First-principles data

Calculations on Li2Tl3InI6 in C2/m with r2SCAN+rVV10 yield a 5p orbital population per I atom (occupied states) of 5.4 and an occupied I 5p band centre relative to the VBM of -2.46 eV. With r2SCAN meta-GGA, we obtain for H5MnRb3 in I4/mcm, no. 140 a 4p orbital population per Rb atom (occupied states) of 6.0, an occupied Rb 4p band centre relative to the VBM of -10.75 eV, a 3d orbital population per Mn atom (occupied states) of 5.3, an occupied Mn 3d band centre relative to the VBM of -2.28 eV, a 1s orbital population per H atom (occupied states) of 1.5 and an occupied H 1s band centre relative to the VBM of -1.73 eV. Calculations on (N$_{2}$H$_{6}$)$_{2}$(N$_{2}$H$_{5}$)$_{2}$(P$_{6}$O$_{18}$) in P$\bar{1}$ with r2SCAN+rVV10 yield a 3p orbital population per P atom (occupied states) of 1.2, an occupied P 3p band centre relative to the VBM of -5.80 eV, a 2p orbital population per O atom (occupied states) of 5.0, an occupied O 2p band centre relative to the VBM of -3.05 eV, a 2p orbital population per N atom (occupied states) of 3.8 and an occupied N 2p band centre relative to the VBM of -6.26 eV. Calculations on K$_{2}$AgVS$_{4}$ in Fddd with r2SCAN+rVV10 yield a 3p orbital population per K atom (occupied states) of 6.0, an occupied K 3p band centre relative to the VBM of -13.28 eV, a 4d orbital population per Ag atom (occupied states) of 9.7, an occupied Ag 4d band centre relative to the VBM of -3.77 eV, a 3d orbital population per V atom (occupied states) of 3.8 and an occupied V 3d band centre relative to the VBM of -2.62 eV. Calculations on Cu$_{2}$SF in R$\bar{3}$m with r2SCAN meta-GGA yield a 3d orbital population per Cu atom (occupied states) of 9.6, an occupied Cu 3d band center relative to the Fermi level of -2.13 eV, a 3p orbital population per S atom (occupied states) of 4.9, an occupied S 3p band center relative to the Fermi level of -4.40 eV, a 2p orbital population per F atom (occupied states) of 5.8 and an occupied F 2p band center relative to the Fermi level of -4.37 eV. With r2SCAN meta-GGA, we obtain for BaAuZn in Immm a 5p orbital population per Ba atom (occupied states) of 6.0, an occupied Ba 5p band center relative to the Fermi level of -13.98 eV, a 5d orbital population per Au atom (occupied states) of 9.8, an occupied Au 5d band center relative to the Fermi level of -4.60 eV, a 3d orbital population per Zn atom (occupied states) of 10 and an occupied Zn 3d band center relative to the Fermi level of -7.53 eV. Calculations on Mn$_{2}$C in Pbcn with r2SCAN meta-GGA yield a 3d orbital population per Mn atom (occupied states) of 5.6, an occupied Mn 3d band center relative to the Fermi level of -2.53 eV, a 2p orbital population per C atom (occupied states) of 3.5 and an occupied C 2p band center relative to the Fermi level of -5.07 eV. With r2SCAN meta-GGA, we obtain for Sr$_{3}$Au$_{2}$Zn$_{3}$ in Cmcm a 5d orbital population per Au atom (occupied states) of 9.8, an occupied Au 5d band center relative to the Fermi level of -4.81 eV, a 3d orbital population per Zn atom (occupied states) of 10 and an occupied Zn 3d band center relative to the Fermi level of -7.50 eV. With r2SCAN+rVV10, we obtain for W$_{3}$MoSe$_{4}$S$_{4}$ in P$\bar{6}$m2 a 3p orbital population per S atom (occupied states) of 4.3 and an occupied S 3p band centre relative to the VBM of -4.25 eV. With r2SCAN+rVV10, we obtain for NaAgInCl$_{6}$ in P312 a 4d orbital population per Ag atom (occupied states) of 9.6, an occupied Ag 4d band center relative to the Fermi level of -3.17 eV, a 5s orbital population per In atom (occupied states) of 0.8, an occupied In 5s band center relative to the Fermi level of -6.99 eV, a 5p orbital population per In atom (occupied states) of 1.4 and a 3p orbital population per Cl atom (occupied states) of 5.5. With r2SCAN+rVV10, we obtain for C16H14N2OS2 in C2 a 2p orbital population per N atom (occupied states) of 3.5, an occupied N 2p band centre relative to the VBM of -3.49 eV, a 3p orbital population per S atom (occupied states) of 3.8 and an occupied S 3p band centre relative to the VBM of -2.77 eV. With r2SCAN meta-GGA, we obtain for ZrNiZn2 in Pmmn a 4d orbital population per Zr atom (occupied states) of 3.4, an occupied Zr 4d band center relative to the Fermi level of -2.01 eV, a 3d orbital population per Ni atom (occupied states) of 8.9, an occupied Ni 3d band center relative to the Fermi level of -2.15 eV, a 3d orbital population per Zn atom (occupied states) of 9.9 and an occupied Zn 3d band center relative to the Fermi level of -7.42 eV.